Calculated properties

Task: estimate the r2SCAN result for Na2YNpO6 (P2_1/c, no. 14).
Answer: EFG tensor eigenvalue V_zz for Na -0.72 ×10²¹ V/m², η_Q(Na) 0.09, Na NQCC (absolute value) 1.80 MHz, highest NQR transition frequency for Na 0.900 MHz, EFG tensor eigenvalue V_zz for Y 2.32 ×10²¹ V/m² and η_Q(Y) 0.79